Calculated properties

LaAuAl in Pnma, r2SCAN structure, axes b < c < a by PBEsol + Boltzmann transport with a constant mean free path (remark: the same calculation in r2SCAN missed its lab check) → initial slope dρ_H/dB of the ordinary Hall resistivity for B ∥ a at 295 K (negative if electron-like) 0.895 ×10⁻¹⁰ m³/C, 295 K ordinary Hall coeff. (low field, B along b, − for electrons, + for holes) -2.04 ×10⁻¹⁰ m³/C, ordinary part of the weak-field Hall coefficient at 295 K for H//c (RH < 0 if electron-like) 2.20 ×10⁻¹⁰ m³/C, direction-averaged initial slope dρ_H/dB of the ordinary Hall resistivity at 295 K (negative if electron-like) 0.352 ×10⁻¹⁰ m³/C
gaseous Zn(SiHCl2)(C2H5) by ωB97X-D3(BJ) → μ 2.64 D
gas-phase ion-pair formation e⁻ + InMe(SiMe3) → In(SiMe3)⁺ + CH3⁻ + e⁻ by ωB97M-V//ωB97X-D3(BJ) (remark: not checked against measurements) → thermodynamic threshold energy at 0 K 7.74 eV
the reaction SiCl2N(CH3)2* → N(CH3)2* + SiCl2* on Si/Ti-terminated C54-TiSi2(131) (axes a < b < c) by rev-vdW-DF2 → N–Si distance in the transition state, breaking bond 3.00 Å, TS imaginary mode frequency with a frozen slab (absolute value) 55 cm⁻¹, q_Bader(ads) at the TS -1.21 e, zero-point energy contribution to the forward activation barrier -0.08 eV
bare Co(0001), N atom (bonded to 3 Co of the surface) of reacted NF3 (split into N (on Co) and 3 × F (on Co)), coverage 1.19 per nm² by r2SCAN ΔSCF on r2SCAN+rVV10 geometries (remark: not checked against measurements; other products may be lower) → ΔBE(N 1s) vs. N bonded to 3 F in gas-phase NF3, after adding the work function Φ of the adsorbate-free surface -12.97 eV, N 1s BE shift due to initial-state effects, relative to N with bonds to 3 F in NF3 vapor, with the adsorbate-free surface's WF added -6.79 eV, core-hole relaxation component of the nitrogen 1s binding energy shift relative to N bonded to 3 F in an isolated NF3 molecule, vacuum-aligned by adding the work function of the adsorbate-free slab -6.18 eV
single Y atom on freestanding 1T-SnS2 monolayer with two S vacancies at nearest sites on opposite faces, where it lands by r2SCAN+rVV10 → Bader charge of Y 1.76 e, atomic moment of yttrium by Hirshfeld analysis 0.03 μB, total magnetization 1 μB, shortest Y-S distance 2.53 Å, shortest Y-Sn distance 2.99 Å
Rh (elemental rhodium) in Fm-3m, cleavage fracture along a (111) sheet of H_i defects, 4.0 H per nm² or 1 per 4 primitive cells of the plane, neutral cell, cut between atomic planes 2.19 Å apart by DFT-r2SCAN (remark: not checked against measurements) → ideal work of separation to form two relaxed surfaces 3.99 J/m^2
free pair of neutral titanium and iridium atoms, lowest electronic state found, classical scattering by the repulsive part of the potential, Ti striking Ir at rest, by laboratory energy by scalar-relativistic r2SCAN (remark: not checked against measurements) → cross-section for nuclear stopping at an energy of 125 eV 158 eV Å², cross-section for nuclear stopping at an energy of 375 eV 315 eV Å², cross-section for nuclear stopping at an energy of 1249 eV 609 eV Å², cross-section for nuclear stopping at an energy of 3747 eV 986 eV Å²
atomic N adsorbed on Si-terminated Mo5Si3(110) by optB88-vdW//rev-vdW-DF2 (remark: the same calculation in rev-vdW-DF2 missed its lab check) → reaction energy of formation from gaseous NH3 and gaseous H2 -0.21 eV
low-density amorphous InGaZnO4 (4.75 g/cm³), O atom (bonded to 1 In, 1 Ga and 2 Zn; to 1 Ga and 2 Zn without the defect; 2.93 Å from the defect) at interstitial H (charge -1; as H on metal; nearest metals Ga at 1.5 Å, Ga at 3.6 Å, Ga at 3.6 Å and Zn at 3.9 Å) by DFT-r2SCAN (remark: not checked against measurements; a learned potential made the glass; usually not the lowest form at this charge; without the cell's charged background, about 0.2 eV higher per unit of positive charge; with the core hole its sign may differ) → O 1s binding energy shift without final-state effects, relative to the O average in the defect-free film -0.29 eV, ΔEB(O 1s, initial state) with respect to the same site in the defect-free cell -0.27 eV
clean Cu(111), reaction Ru(dmbd)(CO)3 → Ru(CO)3* + dmbd* (Ru(dmbd)(CO)3 = tricarbonyl(2,3-dimethylbutadiene)ruthenium) at a full inhibitor layer of 3-hexyne (bound by hexyne → C6H9* + ½ H2; 2.7 per nm²), less one molecule per cell,, 1.48 nm² cell by rev-vdW-DF2//r2SCAN+rVV10 (remark: not checked against measurements; an unconfirmed saddle; the inhibitors move aside, over an unknown barrier) → ETS − E(separated reactants) 0.66 eV, ETS − EIS, with the adsorbed state as initial state (IS) 1.39 eV
α-quartz silicon(IV) oxide in P3221, interstitial Zn atom (Zn_i), in the lowest form on its migration path by DFT-HSE06 (remark: a rival form or path lies close; not checked against measurements) → minimum principal component of the elastic dipole tensor for q = 0 (positive = expansive) 0.6 eV, P2 (q = 0), elastic dipole tensor eigenvalue with P1 ≤ P2 ≤ P3 (positive for expansion) 3.9 eV, maximum eigenvalue of the elastic dipole tensor Pij for q = 0 (positive = expansive) 11.3 eV
the reaction SiHN(CH3)2* → N(CH3)2* + SiH* on Mo(110) by rev-vdW-DF2 (remark: this method missed its lab check) → reaction barrier measured from the adsorbed reactant 0.41 eV
amorphous Al2O3 with 7.2 OH per nm², reaction Hf(MeCp)2Me(OMe) → Hf(MeCp)2(OMe)* + Me* (Hf(MeCp)2Me(OMe) = methoxo(methyl)bis(methylcyclopentadienyl)hafnium), 2.22 nm² cell by optB88-vdW//r2SCAN+rVV10 (remark: not checked against measurements; one patch of a glass that a learned potential made; other bonds change too; the slab has a lower form) → E(adsorbed products) − E(separated reactants) -0.80 eV
Y-substituted ZnO (P63mc, Zn-site dopant fraction 6.25%, dopant concentration 2.6×10²¹ cm⁻³), periodic array of neutral dopants, at the undoped r2SCAN lattice by DFT-r2SCAN (remark: not checked against measurements) → SOC correction to EF − EC in a rigid-band model of the pristine host at equal electron density 0.000 eV
3C-carborundum, Ge replacing C (GeC), neutral, 1e20 defects/cm³ by HSE06 (partly with r2SCAN force constants) + T-matrix and Boltzmann transport (remark: the same calculation in r2SCAN missed its lab check; may not be converged in the phonon mesh) → κ_lat at 300 K with boundary scattering (L = 20 nm) 29.8 W m-1 K-1, κ_lat at 300 K with boundary scattering (L = 100 nm) 63.9 W m-1 K-1, κ_lat at 300 K with boundary scattering (L = 1000 nm) 106 W m-1 K-1